Computed values

| Crystal | System | Theory | Remark | Shortest bond length O-Ru [Å] | Longest bond length O-Ru [Å] | Bond length O-Ru (to the adsorbate) [Å] |
|---|---|---|---|---|---|---|
| Ru(0001), with a quarter layer of O in hcp hollows (2×2) | surface O atom (bonded to 3 Ru, and to Ru of the adsorbate; 0.1 Å above the adsorbate-free surface's top heavy atom) beside the adsorbed product of the step Ru(EtCp)2 → Ru(EtCp)* + EtCp*, coverage 0.99 per nm² | r2SCAN+rVV10 | the product may have lower forms | 1.99 | 2.13 | 2.28 |